[r²SCAN] Pd₃Zn₃Si in #166: volume = 15 Å³ per atom
[r²SCAN] Ti3CoAl2C in Fd-3m: bulk modulus = 176 GPa
[r²SCAN] Mg₃AuZn₂ in #123: permittivity at 633 nm (ε1) = -31, permittivity at 633 nm (ε2) = 13
[r²SCAN] Ra₂Sc₂O₅ in #55: electron effective mass = 1.20 electron masses
[r²SCAN] SrPt₃Ge in #107: interband ε2 (0.5 eV) = 22, interband ε2 (0.75 eV) = 35, interband ε2 (1 eV) = 44, interband ε2 (1.25 eV) = 47, interband ε2 (1.5 eV) = 34, interband ε2 (2 eV) = 22
[r²SCAN] Mn2Co2Ni2InAl in P-4m2: bulk modulus = 161 GPa
[r²SCAN] Ba₂PdPt₂ in #71: elastic constant (C11) = 127 GPa, elastic constant (C12) = 68.9 GPa, elastic constant (C13) = 42.0 GPa, elastic constant (C22) = 135 GPa, elastic constant (C23) = 47.5 GPa, elastic constant (C33) = 100 GPa
[r²SCAN] Ti₃MoPd in #63: resistivity times mean free path along worst axis = 36.4 ×10⁻¹⁶ Ω m²
[r²SCAN] TiCoZn in #63 (remark: metallic, and in good metals electrons carry most of the heat): bulk over shear modulus = 2.10, longitudinal sound speed = 5.70 km/s, transverse sound speed = 3.08 km/s, mean sound speed = 3.43 km/s, Debye temperature = 431 K, minimum lattice thermal conductivity = 1.2 W/(m K)
[r²SCAN+rVV10] AgOsCl₅ in #15: hole mass (at 5° from c) = 3.6 m_e, hole mass (along b) = 9.0 m_e, hole mass (at 5° from the normal to the bc plane) = 14 m_e
[r²SCAN] Y4MgRh5 in P4/mmm: volume = 19 Å³ per atom
[r²SCAN shifted to the HSE06 gap] Tl₃OsF₈ in #186: refractive index at 589 nm (across c) = 1.78, refractive index at 589 nm (along c) = 1.88